First-principles data

Calculations on the (110) ordered PbSn<sub>2</sub>S<sub>1.5</sub>Se<sub>1.5</sub> surface (P2/m) (3.6 Å film) with DFT-r2SCAN yield a surface energy of 0.38 J m⁻².
Calculations on the (110) surface of TiTaWRu (P4mm) (8.9 Å film) with DFT-PBEsol yield a surface energy of 3.00 J m⁻².
Calculations on the (10-11) Mg<sub>2</sub>SrP<sub>2</sub>O<sub>8</sub> surface (P-3) (7.8 Å film) with DFT-r2SCAN yield a surface energy of 0.50 J m⁻².
Calculations on the (11-20) Li<sub>2</sub>RbSbBr<sub>6</sub> surface (R-3) (10.3 Å film) with MACE-MPA-0 (machine-learned potential) yield a surface energy of 0.11 J m⁻².
With SCAN, we obtain for the (100) HgCd<sub>2</sub>SSe<sub>2</sub> surface (I-4m2) (8.5 Å film) (remark: doubtful: it includes the strain energy of another functional's geometry) a surface energy of 0.31 J m⁻².
Calculations on the (100) surface of LaRh<sub>2</sub>P<sub>2</sub> (lanthanum rhodium phosphide) (P4/nmm) (12.5 Å film) with vdW-DF3-opt2 (remark: doubtful: it includes the strain energy of another functional's geometry) yield a surface energy of 1.28 J m⁻².
With DFT-r2SCAN, we obtain for the (110) half-Heusler NiTiSb surface (12.5 Å film) a surface energy of 1.15 J m⁻².
Calculations on the (100) surface of SmRuGe (samarium ruthenium germanide) (P4/nmm) (4.3 Å film) with DFT-PBEsol yield a surface energy of 1.36 J m⁻².
With DFT-r2SCAN, we obtain for the (100) intermetallic ZrMnPt<sub>2</sub> surface (I-4m2) (3.9 Å film) (remark: doubtful: it includes the strain energy of another functional's geometry) a surface energy of 1.77 J m⁻².
Calculations on the (11-20) surface of Ba2Ga3Si (P-6m2) (6.5 Å film) with DFT-HSE06 (remark: doubtful: it includes the strain energy of another functional's geometry) yield a surface energy of 0.78 J m⁻².
Calculations on the (10-10) intermetallic Ba<sub>2</sub>Al surface (P-62m) (15.2 Å film) with MACE-MPA-0 (machine-learned potential) yield a surface energy of 0.31 J m⁻².
With DFT-HSE06, we obtain for the (110) full-Heusler Ru<sub>2</sub>TiGe surface (10.6 Å film) (remark: doubtful: it includes the strain energy of another functional's geometry) a surface energy of 2.70 J m⁻².